{"compound": "TaNbAsP", "space_group": "No. 8", "method": "PET-OMAD-S (machine-learned potential)", "formation energy [eV/atom]": -0.9}
{"compound": "Cd3HgSe4", "space_group": "Pmn21", "method": "LDA", "remark": "doubtful: it includes the strain energy of another functional's geometry", "formation energy [eV/atom]": -0.4}
{"compound": "Ta4MoWO12", "space_group": "No. 12", "method": "PBEsol", "remark": "doubtful", "formation energy [eV/atom]": -2.3}
{"compound": "HfFe4Ni", "space_group": "No. 216", "method": "r²SCAN", "formation energy [eV/atom]": 0.0}
{"compound": "Cr3Co5", "space_group": "No. 65", "method": "PET-OMat-S (machine-learned potential)", "formation energy [eV/atom]": 0.1}
{"compound": "MgS", "space_group": "P42/mnm", "system": "(001) surface, 10.2 Å film", "method": "revTPSS", "ionization potential [eV]": 6.1}
{"compound": "Pt3Ir2Al", "space_group": "No. 65", "method": "HSE06", "volume [Å³/atom]": 14}
{"compound": "CaZnAs", "space_group": "No. 12", "system": "(010)-oriented surface, 8.4 Å thin film", "method": "r²SCAN", "electron affinity [eV]": 2.7}
{"compound": "RhPtGe2", "space_group": "No. 31", "system": "(100)-oriented surface, 9.1 Å thin film", "method": "r²SCAN+rVV10", "remark": "doubtful: it includes the strain energy of another functional's geometry", "surface energy [J/m2]": 1.9}
{"compound": "Pd3AuP8", "space_group": "No. 148", "system": "neutral oxygen interstitial defect (O_i), 24-atom host supercell", "method": "BEEF-vdW", "density of states within about 0.4 eV of the Fermi level [states/eV per atom]": 0.323}
{"compound": "Ca3RhZn3", "space_group": "P-1", "system": "Al substituting for Zn (3-fold site), 1 in 12", "method": "r²SCAN", "density of states within about 0.4 eV of the Fermi level [states/eV per atom]": 0.577}
{"compound": "TiWMoAl9", "space_group": "No. 42", "system": "neutral aluminum vacancy (VAl) (next to 8 Al, 1 Mo, 1 Ti and 2 W), 36-atom host supercell", "method": "r²SCAN", "mean outward shift of the defect site's first shell of neighbours [Å]": -0.028, "largest shift of a host atom [Å]": 0.080}
{"compound": "MoCoNi2", "space_group": "No. 63", "method": "TM", "calculated band gap [eV]": 0.0}
{"compound": "HfZrNb2S8", "space_group": "No. 12", "system": "neutral zirconium-on-niobium antisite (ZrNb), 24-atom host supercell", "method": "HSEsol", "density of states within about 0.4 eV of the Fermi level [states/eV per atom]": 0.249}
{"compound": "FeCo3Pt4", "space_group": "No. 139", "system": "neutral platinum-on-iron antisite (PtFe), 32-atom host supercell", "method": "PBEsol+DMFT", "largest lasting moment of a d shell in the paramagnet [μB]": 2.718, "largest instantaneous moment of a d shell [μB]": 2.908}
{"compound": "RbSrCl3", "space_group": "P4/mbm", "method": "r²SCAN", "formation energy [eV/atom]": -2.6}